Calculated properties

Task: estimate the transition-state theory on PBEsol with r2SCAN+rVV10's prefactor result for a single Pt adatom at a close-packed step of Ir(100) (remark: the same calculation in r2SCAN+rVV10 missed its lab check on barriers).
Answer: hop-over (roll-over) step-descent rate per path at 25 °C 4.7e-10 s⁻¹, hop-over (roll-over) step-descent rate per path at 100 °C 1.1e-05 s⁻¹, hop-over (roll-over) step-descent rate per path at 250 °C 1.0 s⁻¹ and hop-over (roll-over) step-descent rate per path at 400 °C 570 s⁻¹

Task: estimate the rev-vdW-DF2 result for Ni(PF3)2* → Ni(PF3)* + PF3* over Ni-terminated δ-Ni2Si (100) (b < a < c) (remark: this method missed its lab check; no saddle, as the path falls straight to the products; the top lies below the separated reactants or products).
Answer: ΔE_max of the proposed path vs. adsorbed reactant -0.08 eV

Q: What does r2SCAN on r2SCAN+rVV10 geometries give for a surface Zn atom (bonded to 4 O; 1.3 Å below the adsorbate-free surface's top heavy atom; one of 3 alike) beside reacted HCOOH (split into OH (on Zn) and CHO (on O and Zn)) on hydroxyl-covered wurtzite-type ZnO(0001) bearing 5.6 bridge-bonded OH groups per square nanometer (adsorbate coverage of 0.92 per nm²) (remark: the slab has an unscreened polarization field; other products may be lower)?
A: The initial-state Bader charge of Zn (no core hole) is 1.29 e, the Bader charge on Zn in the core-hole state, including the charge of the hole is 1.86 e and the spread of the Zn 2p3/2 initial-state shifts across like atoms (highest minus lowest) is 0.13 eV.

Q: What does HSE give for a defect pair of a H interstitial defect and Y at the Al position (H_i–Y_Al) in sapphire (Al2O3) (ground-state structure at each charge state q) (remark: not checked against measurements)?
A: The P_min (q = -1, EF at VBM), lowest principal value of the elastic dipole tensor Pij (P > 0 for expansion) is 16.3 eV, the second-largest principal value of the elastic dipole tensor Pij at q = -1 with the Fermi level at the valence band edge (positive sign for expansion) is 36.5 eV and the largest principal value of the elastic dipole tensor in charge state -1 with the Fermi level at the VBM (positive for lattice expansion) is 36.5 eV.

Task: estimate the TASK on r2SCAN geometries result for Be-substituted 4H-SiC (P63mc, 2.78% of Si atoms replaced, dopant density 1.3×10²¹ cm⁻³) (charge-neutral periodic doping, hexagonal site bonded to 4 carbon atoms, cell fixed to the undoped r2SCAN lattice, dopant site symmetry 3m, no spin-orbit interaction) (remark: not checked against measurements; another form is close in energy, and other methods may prefer it).
Answer: minority-spin VB edge shift (doped − undoped), lowest split level -0.252 eV, minority-spin spectral weight of the lowest level of the split valence band edge 39 %, minority-spin VB edge shift (doped − undoped), second-lowest split level 0.374 eV and VBM spectral weight in the second lowest of its split levels (minority spin) 60 %

Q: What does r2SCAN+rVV10 give for the reaction Si-O + CH3OH → Si-OCH3 + H-O of one molecule with one Si-O bond in OSG (SiCOH) with one methyl group per Si atom (modeled as Si22C22O33H66) (for one representative 1.63 Å Si–O bond, attacked Si coordinated by 3 O and 1 C, leaving O by 2 Si, Si–O–Si angle 148°) (remark: the glass is a bond-switching model)?
A: The ZPE correction to the energy of the reactant complex (relative to the isolated molecule and pristine glass) is 0.07 eV, the zero-point energy (ZPE) contribution to the transition state energy, referenced to the isolated molecule and the empty glass is -0.02 eV and the zero-point energy correction to the reaction energy (relative to the free gas and the empty glass) is 0.07 eV.

Task: estimate the r2SCAN with a full core hole result for an O atom (neighbours Ga at 1.88 Å (which has 4 O), Zn at 2.01 Å (4 O), Zn at 2.06 Å (4 O), Zn at 2.17 Å (4 O)) in amorphous ternary oxide containing gallium and zinc in a mole ratio of 1 to 5 (defect-free, melt-quenched sample 1, broadened by 1 eV, energy scale aligned to the experimental peak of ZnO) (remark: not checked against measurements; a learned potential made the glass).
Answer: X-ray absorption cross-section σ at O K-edge peak 1 of 2 1.12 Mb and O K-edge XAS peak cross-section (peak 2 of 2) 0.97 Mb

Task: estimate the r2SCAN+rVV10 result for Er-substituted Pbca ZrO2 (antipolar orthorhombic), Er/(all cations) = 6.25%, compensating O vacancy site fraction = 1.56% (εxx = εyy = 0% referred to the polar phase's (001) plane, this phase's own lowest-energy orientation, one SQS realization, Zr30Er2O63).
Answer: V/N_cation 33.87 Å^3 and mean in-plane stress (tensile positive) -1.0 GPa

Task: estimate the PBE0-D3(BJ)/SMD//B3LYP-D4 result for the Si(SiH3)F2-H + ClO⁻ reaction (aqueous Si-H oxidation, cluster model of Si) (stepwise oxidation mechanism, 3 additional explicit waters, etchant concentration 1 mol/L) (remark: this method missed its lab check; the change with temperature is unreliable; only the oxidant's O transfer was searched, and its Cl transfer may be much faster).
Answer: log10 of the per-bond transition state theory rate in s⁻¹ at 80 °C in 1 M etchant 5.5

Task: estimate the ωB97M-V/SMD//B3LYP-D4 result for the second transition state in the aqueous cleavage of the Si-O bond of Si(OH)2-O in the ring Si(OH)2O(SiH2O) (a cluster model of strained SiO2) by F⁻ with NH4⁺ (3 further explicit waters, etchant at 1 mol/L, its parts already together, associative path; at this point: Si-O breaks).
Answer: Si-O WBO (bond to leaving group) 0.32, IAO partial charge of the central Si 1.91 e and IAO atomic charge on the departing O atom -1.03 e

Task: estimate the CCSD(T)//ωB97X-D3(BJ) result for the gas-phase ligand exchange ZnH(C2H5) + SiH4 → ZnH2 + SiH3CH2CH3 (remark: not checked against measurements).
Answer: H(products) − H(reactants) at 298 K -10.9 kJ/mol

Task: estimate the RPBE//rev-vdW-DF2 result for CH3OH* → CH2OH* + H* on EtCp-precovered Rh(111) (1.9 EtCp/nm²) (surface cell area 1.57 nm²) (remark: it binds differently on the clean surface; the clean surface's cell may differ in width).
Answer: ETS(covered) − ETS(clean), both relative to the gas phase 0.35 eV